Calculated properties

Calculations on MoF6* → MoF5* + F* on Mo(321) already carrying 10.8 × 10¹⁴ H adatoms/cm² (1.11 nm² surface supercell) with optB88-vdW//rev-vdW-DF2 (remark: the same calculation in rev-vdW-DF2 missed its lab check on clean surfaces' barriers; an adsorbed state may be short-lived; a ligand has nearly left the adsorbed molecule; further bonds break past the saddle) yield a forward activation barrier from the adsorbed reactant of 0.01 eV. With RPBE//rev-vdW-DF2, we obtain for the reaction SiHOC(CH3)(CHC(CH3)(O))* → acac* + SiH* on Rh(211) (acac: acetylacetonate) (remark: a bond is so stretched that an adsorbate may be little more than its pieces) a forward activation barrier from the adsorbed reactant of 0.07 eV. With rev-vdW-DF2, we obtain for CH3CH2CH2CH2* → CH3CH2CH2CH* + H* on Ir(211) (remark: this method missed its lab check) a forward activation barrier from the adsorbed reactant of 0.07 eV. Calculations on cyclo[CH(SiCl2)CHCHCHCH]* dissociation to cyclo[CH(SiCl)CHCHCHCH]* + Cl* over the Sc/Si-terminated (010) surface of ScSi (indexed with c < a < b) with RPBE//rev-vdW-DF2 (remark: the program warned about an electronic state; the saddle is mainly another motion than the bond's breaking; further bonds break past the saddle) yield a forward activation barrier from the adsorbed reactant of 0.52 eV. Calculations on the HI(a) → H(a) + I(a) dissociation step on the Al-terminated (001) facet of θ-CuAl2 with r²SCAN+rVV10//rev-vdW-DF2 (remark: the same calculation in rev-vdW-DF2 missed its lab check) yield a forward activation barrier from the adsorbed reactant of 0.03 eV and an E_TS − E(gas-phase reactant) of -0.28 eV. Calculations on the dissociation of adsorbed C2 into 2 C adatoms on Al/Sc-terminated Al3Sc(111) with rev-vdW-DF2 (remark: this method missed its lab check; the surface itself rearranges) yield a forward activation barrier from the adsorbed reactant of 1.31 eV. Calculations on the reaction CHNH* → HCN* + H* on Ru/Si-terminated CsCl-type RuSi(110) with RPBE//rev-vdW-DF2 yield a forward activation barrier from the adsorbed reactant of 1.62 eV. With RPBE//rev-vdW-DF2, we obtain for the reaction RuO(dmbd)* → RuO* + dmbd* on Ru(10-15) (dmbd: 2,3-dimethylbutadiene) a forward activation barrier from the adsorbed reactant of 0.28 eV.